First-principles data

According to r²SCAN, a Ga atom (bonded to 4 O; 2.80 Å from the defect) at interstitial H (charge -1; as H on metal; nearest metals In at 1.9 Å, In at 2.0 Å, Ga at 2.7 Å, Ga at 2.8 Å and Zn at 3.0 Å) in amorphous InGaZnO4 quenched at 3 K/ps (remark: not checked against measurements; a learned potential made the glass; usually not the lowest form at this charge; without the cell's charged background, about 0.2 eV higher per unit of positive charge; with the core hole its sign may differ) has an initial-state Ga 1s core-level shift (CLS) from the mean Ga binding energy in the defect-free film of 0.01 eV and a defect-induced initial-state shift in the Ga 1s binding energy of the same atom of 0.04 eV.

At the PBE0-D3(BJ) level, the gas-phase reaction MoO2Br2 → MoOBr2 + O (remark: not checked against measurements) shows a ΔH_298K of reaction of 568.6 kJ/mol and a ΔS_reaction (T = 298 K, P = 1 bar) of 159 J/(mol K).

At the HSE06 ΔSCF on r2SCAN geometries level, Pt on In's site in bixbyite In2O3 (Ia-3) (charge +1, on the In site with 6 O at 2.18 Å, atom: In with 6 O at 2.12 to 2.22 Å, 3.8 Å from the defect) (remark: such values missed their lab check, which had only other elements) shows an In 3d core-level shift relative to the same site in the perfect crystal of 0.36 eV and a ΔEB(In 3d) relative to the perfect-crystal In site average of 0.37 eV.

According to r2SCAN on r2SCAN+rVV10 geometries, a surface Si atom (bonded to H and 2 Si, and to C of the adsorbate; 0.1 Å above the adsorbate-free surface's top heavy atom) beside reacted GaMe3 (split into C2H6Ga (on Si) and CH3 (on Si)) on Si(100)-(2×1) with the dangling bond of every dimer atom saturated by one H (adsorbed at an areal density of 0.85/nm²) (remark: other products may be lower) has an initial-state Bader charge of Si (no core hole) of 1.35 e and a Bader charge on core-ionised Si, counting the hole's positive charge of 0.07 e.